bare ruthenium(0001), reaction SiH2(NEt2)2 → C8H21N2Si* + H* (by C-H scission; SiH2(NEt2)2 = bis(diethylamino)silane) at a full inhibitor layer of butanethiol (bound by BuSH → C4H9S* + ½ H2; 5.7 per nm²), 1.57 nm² cell
functional: r2SCAN+rVV10
remark: an unconfirmed saddle; the inhibitors move aside, over an unknown barrier
reacting C-H distance at the transition state: 1.65 Å
reacting H-Ru distance at the transition state: 1.71 Å
reacting C-Ru distance at the transition state: 2.34 Å